hybrid DFT (HSE06) gives Ca-doped tetragonal (P42/nmc) Hf0.75Zr0.25O2 with Ca on 3.12% of cation sites and compensating vacancies on 1.56% of O sites (zero pressure, one Hf23Zr8CaO63 SQS) (remark: not checked against measurements) a pseudocubic lattice parameter, shortest axis of 5.076 Å, an intermediate pseudocubic lattice constant of 5.076 Å and a longest pseudocubic lattice parameter of 5.182 Å.
r2SCAN+rVV10 gives a C atom (bonded to O and Cr, and to 3 Ru of the surface; one of 3 alike) of intact adsorbed Cr(CO)6 on Ru(0001)-p(2×2)-O (θ = 1/4, hcp sites) (coverage 0.99 × 10¹⁴ cm⁻²) (remark: at best metastable, as a reacted form is lower) a d_C-O of 1.24 Å, a d_C-Cr of 1.97 Å, a distance from C to the nearest surface Ru atom of 2.19 Å, a length of the longest bond from carbon to surface ruthenium of 2.21 Å and a vertical position with respect to the top non-H surface atom prior to adsorption of 0.5 Å.
r2SCAN ΔSCF gives S_Sb in zinc-blende GaSb (F-43m, #216) (charge +1, atom: Ga with 1 S at 2.54 Å and 3 Sb at 2.67 Å, 2.5 Å from the defect) (remark: such values missed their lab check, which had only other elements; one k-point can split like atoms by about 0.3 eV) a Ga 2p core-level shift relative to the perfect crystal of 0.59 eV, an initial-state contribution to the Ga 2p core-level shift relative to the perfect crystal of 0.51 eV and a core-hole screening component of the gallium 2p XPS chemical shift vs. the defect-free crystal of 0.08 eV.
rev-vdW-DF2 gives the dissociation of adsorbed HCOOH into adsorbed HCOO and H on C6H6-precovered Mo(110) (1.7 C6H6 per nm²) (simulation cell of 1.75 nm² in the surface plane) (remark: not checked against measurements) a ΔE_r (each adsorbed species calculated separately) of -1.21 eV.
rev-vdW-DF2//r2SCAN+rVV10 gives the reaction C3H7* → H* + C3H6(g) (β-hydride elimination; the group's β H atom goes to a surface Ge atom that is two bonds from its site) at the two atoms of one dimer (Ge-C3H7 and Ge-H) on Ge-terminated Si(001)-2×1, otherwise clean (periodic cell with a 2.36 nm² cross section) (remark: not checked against measurements; a spin crossing wasn't calculated; a state with two lone dangling bonds may have a lower, spin-polarized form) an energy barrier of 1.49 eV, a ΔE‡_rev (adsorbed products → TS) of 0.43 eV and an overall kinetic barrier (largest E_later − E_earlier over all pairs of states, counting desorption) of 1.94 eV.
r2SCAN+rVV10 predicts that the reaction O-H* + Si(NMe2)4 → O-Si(NMe2)3* + HNMe2 (first ligand exchange) on α-cristobalite SiO2(101) with 4.9 single silanols per nm² (1.63 nm² cell) (remark: so low a frequency is only rough) has a lower bound on the magnitude of the TS imaginary frequency of 112 cm^-1.
r2SCAN on HSE06 geometries predicts that Hf on Ge's site in alpha-quartz GeO2 (P3121) (charge +1, spin 1/2, about C1 symmetry, nucleus: O with 2 Ge at 1.75 Å, 2.91 Å from the atom with the most spin) (remark: in a test radical the isotropic part was over 25% off the all-electron value) has a ¹⁷O isotropic hyperfine coupling constant of -10.7 MHz and an axial component of the ¹⁷O hyperfine tensor, (A∥ − A_iso)/2 of -7.39 MHz.
LAK on r2SCAN geometries gives AlAs (space group F-43m) doped with 3.4×10²⁰ cm⁻³ Ge occupying 1.56% of the Al sublattice (periodic dopants in charge state q = 0, undoped lattice parameters from r2SCAN, w/o SOC) (remark: not checked against measurements) a Ge-projected weight of the conduction-band edge of 2.2 % and a CBM spin splitting (minority − majority) of 0.012 eV.
DFT (r2SCAN) predicts that Cd-doped 3C-SiC (F-43m) with 3.12% of the Si sites substituted (1.5×10²¹ cm⁻³) (periodic dopants in charge state q = 0, undoped lattice parameters from r2SCAN, w/o SOC) (remark: not checked against measurements; one dopant per cell can't show mixed charge states) has a free-carrier-to-dopant ratio n_free/N_dop (carriers in host bands) of 0.00.
rev-vdW-DF2 gives SiH3SiH2SiH2_ad on the CoSi(100) facet terminated by both Co and Si and already bearing PF3 at a surface density of 4.3 nm⁻² (simulation cell of 1.17 nm² in the surface plane) (remark: an adsorbed state may be short-lived) a nearest-neighbour Si_ads–Co_surf distance of 2.28 Å, a shortest bond from adsorbate Si to surface Si of 2.86 Å, a longest Si-H bond length in the adsorbate of 1.53 Å and a maximum Si-Si bond length within the adsorbate of 2.36 Å.
r2SCAN+rVV10 gives the ligand transfer Cl* + Hacac → acac* + HCl, which hands acac to a top La atom (originally bonded to 8 Cl) on (10-10) LaCl3 surface (lateral cell area of 1.96 nm²) (remark: this method missed its lab check on barriers; a lower path may exist) an activation barrier relative to the adsorbed state of 0.87 eV, an energy of the TS referenced to the separated reactants of -0.45 eV, a barrier for the reverse step, starting from the adsorbed products of 0.05 eV and an overall barrier height with desorption, max(E_j − E_i) for state j after state i of 1.09 eV.
r2SCAN on HSE06 geometries gives the (Au_Si–Fe_i) defect complex in diamond cubic Si (Fd-3m, #227) (0 charge state, S = 3/2, symmetry close to Cs) a sum of Au atomic spin populations of 0.00 electrons, a sum of Fe atomic spin populations of 2.58 electrons and a sum of Si atomic spin populations of 0.41 electrons.
hybrid DFT (HSE06) gives Sb on Sn's site next to Zn on Sn's site in rutile SnO2 (P42/mnm) (in its lowest form at each charge) (remark: the supercell may bias an open shell's anisotropy; not checked against measurements) a sensitivity of the defect formation energy to biaxial tensile strain in the (001) plane, charge state +1, electron chemical potential at the VBM of 3 meV/%, a minimum ∂E_form/∂ε over orientations, uniaxial tension along [100] with lateral relaxation, charge state +1, Fermi level at E_v of -4 meV/% and a maximum strain derivative of the defect formation energy over orientations, uniaxial tension along [100], charge state +1, Fermi level at the VBM of 5 meV/%.
harmonic transition-state theory on rev-vdW-DF2 gives the reaction Ni(iPr-amd)2* → Ni(iPr-amd)* + iPr-amd* on Al/Ni-terminated NiAl(110) precovered with 3.0 C2H5 per nm² (1.64 nm² cell, iPr-amd: N,N'-diisopropylacetamidinate) (remark: this method missed its lab check on clean surfaces' barriers; the surface itself rearranges; any barrier to entering the layer is left out; DFT didn't follow the whole path; may be too fast, as any rise to the separated fragments isn't counted) a log10 of the reactive sticking probability at 300 °C, assuming no blocking by the layer of -2.1.
DD-r2SCAN predicts that the (Al_Zn–O_i) defect complex in GaInO4Zn (P2/m, #10) (cation-ordered cell, M = 0 μB at charge +1, M = 1 μB at charge 0, metastable structure in charge state +1) (remark: one charge is never the lowest (negative U)) has an offset ΔQ of the potential energy curve minima for charge states +1 and 0 of 3.95 amu^½ Å and a peak atomic displacement for the +1/0 charge-state pair of 0.52 Å.
PBEsol on rescaled r2SCAN geometries gives the Rh_Cu + H_i defect complex in Cu (Fm-3m, #225) (supercell size: 108 sites) (remark: not checked against measurements; only an order of magnitude, with no vibrational entropy) a log₁₀ K_pair at 100 °C (dilute-limit equilibrium ratio of pair concentration to the product of isolated-solute concentrations, all per host atom) of 3.6 and a log₁₀ K_pair at 400 °C (dilute-limit equilibrium ratio of pair concentration to the product of isolated-solute concentrations, all per host atom) of 2.4.
DFT (r2SCAN) predicts that an O atom (bonded to 1 In, 1 Ga and 2 Zn; 2.98 Å from the defect) at an O vacancy holding one H (charge +1; as H on metal; the missing O was bonded to 1 In, 1 Ga and 1 Zn; nearest metals Zn at 2.0 Å, Ga at 2.0 Å, In at 2.9 Å, Ga at 3.1 Å and Ga at 3.2 Å) in amorphous In-Ga-Zn oxide (In:Ga:Zn = 1:2:1) (remark: such values missed their lab check; a learned potential made the glass) has a ¹⁷O NMR quadrupolar coupling parameter C_Q of 3.02 MHz and a quadrupole asymmetry parameter η of 0.74.
r2SCAN on HSE06 geometries gives the (La_Zr–Si_Zr) defect complex in baddeleyite (O2Zr) (charge 0, spin 1/2, about C1 symmetry, nucleus: Zr with 7 O at 2.08 to 2.27 Å, 2.27 Å from the atom with the most spin) (remark: a lower, rearranged state exists) a quadrupole interaction constant eQV_zz/h for zirconium-91 of -34.4 MHz and a local spin population from Voronoi analysis of -0.013 electrons.
harmonic transition-state theory on optB88-vdW//rev-vdW-DF2 gives WBr5(a) → WBr4(a) + Br(a) on Si-terminated t-WSi2(112) predosed to a coverage of 6.4 Cl atoms/nm² (simulation cell of 1.24 nm² in the surface plane) (remark: the same calculation in rev-vdW-DF2 missed its lab check on clean surfaces' barriers; the surface itself rearranges; the layer rearranges into a higher form than its reference, and a lower one may exist; the layer has a lower arrangement that the search missed; may include a further rebuilding of the surface; may be too fast, as any rise to the separated fragments isn't counted) a 200 °C forward rate constant, log10(k/s⁻¹) of 10.8, a 300 °C forward rate constant, log10(k/s⁻¹) of 11.1 and a 400 °C forward rate constant, log10(k/s⁻¹) of 11.3.
HSE06 on r2SCAN geometries predicts that an In atom (bonded to 5 O; 3.58 Å from the defect) at an O vacancy holding one H (charge -1; as H on metal; the missing O was bonded to 1 In and 3 Zn; nearest metals Zn at 1.9 Å, Zn at 2.1 Å, In at 2.3 Å, Zn at 2.4 Å and Zn at 2.8 Å) in amorphous In-Zn-O with In:Zn = 1:2 (remark: such values missed their lab check, which had only other elements; a learned potential made the glass; it may ionize in a larger cell; metals trap two of the electrons, and in HSE06 such forms are almost never as stable as charge +1; the sign means little, as η is near 1) has a ¹¹⁵In nuclear quadrupole coupling constant (C_Q) of 174 MHz.
r2SCAN + harmonic transition-state theory gives a Si dangling bond (backed by three Si) near the interface of HfSiO4 on Si(001) (0.6 Å into the Si from interface 1, the upper (001) face of Si against HfSiO4, total charge 0, reaction: Si-H + H′2 → Si-H′ + HH′) (remark: one path at one site in one model; only H's modes are counted; no tunnelling; the same calculation in HSE06 missed its lab check) a forward H/D kinetic isotope effect at 125 °C of 0.7, a forward H/D kinetic isotope effect at 400 °C of 1.0, a k_r,H/k_r,D at 125 °C of 0.7 and a k_r,H/k_r,D at 400 °C of 1.0.
hybrid DFT (HSE06) gives P on Si's site next to Y on Hf's site in HfSiO4 (I41/amd) (charge -1, spin 1/2, about C1 symmetry, nucleus: P with 4 O at 1.58 to 1.68 Å, part of the defect and with the most spin) (remark: this charge is never the stable one; the isotropic part lacks core polarization) a ³¹P principal hyperfine coupling constant (smallest in magnitude) of 2703 MHz, a ³¹P hyperfine parameter A_yy (principal value of intermediate magnitude) of 2742 MHz and a largest-magnitude principal value of the ³¹P hyperfine tensor of 3126 MHz.
r2SCAN+rVV10 gives NaCl-type Al0.67Sc0.33N with 2.08% Ca and 2.08% Si substitution on the cation sublattice (zero pressure, one Al30Sc16SiCaN48 SQS) (remark: this method missed its lab check) an E − E_wz of 126.7 meV per formula unit.
PBE0-D3(BJ)//ωB97X-D3(BJ) gives the gas-phase protolysis BCl2I + HI → BClI2 + HCl a molar reaction enthalpy Δ_rH at T = 298 K of 24.0 kJ/mol.